At the DFT (r2SCAN) level, GeNbS₄ in Amm2, orthorhombic shows a formation energy per atom of -0.78 eV/atom.

At the r2SCAN+U level, CoKO₂ in I4̄2d, tetragonal shows a formation energy per atom of -1.42 eV/atom.